At the LAK on r2SCAN geometries level, an O atom (bonded to 2 Ga and 1 Zn; 2.84 Å from the defect) at an O vacancy holding two H (charge +2; as one H on metal and a hydroxyl; the missing O was bonded to 2 In, 1 Ga and 1 Zn; nearest metals Ga at 1.9 Å, In at 2.2 Å, In at 2.6 Å, Zn at 2.6 Å and Zn at 3.5 Å) in amorphous InGaZnO4 with a low mass density of 4.75 g cm⁻³ (remark: such values missed their lab check; a learned potential made the glass) shows a ¹⁷O C_Q of 4.70 MHz.
At the ωB97X-D3(BJ) level, gaseous Ir(OH)3 (name: trihydroxoiridium) shows a net Hirshfeld charge on the Ir atom of 0.29 e and a partial charge per OH ligand by Hirshfeld partitioning of -0.10 e.
At the TASK on r2SCAN geometries level, SiGe (F-43m) at a substitutional Ga doping level of 2.2×10²⁰ cm⁻³ (Si-site dopant fraction x = 0.926%) (ordered alloy, periodic array of neutral dopants, at the undoped r2SCAN lattice, no spin-orbit coupling) (remark: not checked against measurements) shows a VBM position above E_F in the charged, jellium-compensated undoped cell with the same hole count of 0.153 eV.
According to r2SCAN+rVV10, polar orthorhombic Hf0.5Zr0.5O2 (space group Pca2_1) with 3.12% of the cations replaced by Ge and 3.12% by Ti (stress-free, one quasi-random Hf15Zr15GeTiO64 cell, single domain, axis 1 the long one and 3 along the polarization as counted from fluorite) has a clamped-ion piezoelectric coefficient e33 of 0.62 C/m², an ion-relaxation contribution to e33 of -2.48 C/m² and a clamped-ion elastic constant C33 of 444 GPa.
According to r2SCAN+rVV10//rev-vdW-DF2, the reaction NiCp(NO)* + H* → Ni(NO)* + CpH* on Ni/Si-terminated NiSi(111) (remark: this method puts whole depositions too far uphill) has a reaction energy with each species adsorbed separately of -0.07 eV.
At the HSE06 level, the N_i defect in alpha-Al2O3 in R-3c (charge +1, spin 1, about C1 symmetry, nucleus: Al with 5 O at 1.78 to 2.00 Å and 1 N at 1.90 Å, 1.9 Å from the atom with the most spin) (remark: a lower, rearranged state exists; the ground state is unsure; the isotropic part lacks core polarization) shows a ²⁷Al principal hyperfine constant A_ii (smallest in magnitude) of 18.2 MHz, an aluminum-27 A-tensor principal value ranked second by magnitude of 18.5 MHz and a principal ²⁷Al hyperfine coupling of largest magnitude of 33.4 MHz.
According to PBE0-D3(BJ)/SMD//B3LYP-D4, Si-Si bond cleavage by aqueous HF in the SiH2(OH)-Si(SiH3)(GeH3)2 cluster model of SiGe (3 further explicit waters, etchant at 1 mol/L, associative path) (remark: this method missed its lab check) has a Gibbs free energy barrier at 25 °C (largest rise from the reactants or any preceding minimum) of 66.6 kJ mol⁻¹ and a per-bond log10 TST rate (rate in s⁻¹) for 1 M etchant at T = 25 °C of 1.1.
According to ωB97X-D3(BJ), gaseous Hf(MeCp)2Me⁻ (singlet, anion of: methylbis(methylcyclopentadienyl)hafnium) has a zero point energy (ZPE) of 6.954 eV.